First-principles data

formula & space group & system & theory & remark & result \\
\hline
HfNb5C4 & C2/m & (100) surface, 13.2 Å film & hybrid DFT (HSE06) & - & DOS within ~0.2 eV of E_F 0.395 states/eV per atom \\
Ru(110) slab & Fm-3m & film thickness 4.0 Å & DFT (r2SCAN) & - & avg. NN distance r_NN 2.494 Å; film thickness (nucleus to nucleus) 2.432 Å; shortest interatomic distance 2.432 Å \\
Ir3Se2Te4(110) slab & C2/m & film thickness 11.6 Å & DFT (r2SCAN) & - & work function φ 5.12 eV \\
Ti3Mo4RuN8 & Cm & neutral Mo vacancy (site 2 of 4), 32-atom cell & HSE12 & - & DOS within ~0.4 eV of E_F 0.248 states/eV per atom \\
Nb3Mo13 & Pm-3m & rhenium atom occupying a molybdenum lattice site (site 3 of 4), site fraction 1/26 & WC & - & DOS within ~0.4 eV of E_F 0.522 states/eV per atom \\
MnNi2S6 & C2/m & nanosheet, 1L nanosheet & DFT (r2SCAN) & - & EA 5.51 eV \\
La2SnSe5 & - & thin (100)-oriented layer, approximately 12 Å thick, indexed in the ordered unit cell, with Te on the outermost Se sites & rev-vdW-DF2 & doubtful & work function φ 5.32 eV \\
TlGaF6 & R-3 & neutral Ga vacancy, 32-atom cell, from the pure elements & r²SCAN+rVV10 & - & formation energy E_f 14.34 eV \\
MgZrRh(100) slab & P4/nmm & film thickness 6.5 Å & HSE12s & doubtful: it includes the strain energy of another functional's geometry & surface formation energy 1.58 J/m2 \\
MgHgZn2Te4(11-20) slab & P3m1 & film thickness 11.0 Å & DFT (r2SCAN) & - & EA 3.65 eV \\
Rb4In4Po3Te & Cm & - & DFT (r2SCAN) & - & average bond length from Po to its 2 closest atoms 3.061 Å; average bond length from Te to its 2 closest atoms 2.993 Å \\
TaNiGa(10-10) slab & P-62m & film thickness 21.7 Å & BEEF-vdW & - & work function φ 4.41 eV \\
Mg2Hg4SeS5 & P1 & - & hybrid DFT (HSE06) & - & formation energy per atom -0.65 eV atom⁻¹ \\
NbAs2 & C2/m & Fe substituting for As (8-fold site), 1 in 24 & TM & doubtful: it includes the strain energy of another functional's geometry & substitution energy 2.91 eV \\
NiCu2Si(100) slab & I-4m2 & film thickness 7.2 Å & DFT (r2SCAN) & - & work function φ 4.78 eV \\
Ti4Ni2O & Fd-3m & Pt substituting for Ni, 1 in 8 & BEEF-vdW & doubtful: it includes the strain energy of another functional's geometry & substitution energy -1.12 eV \\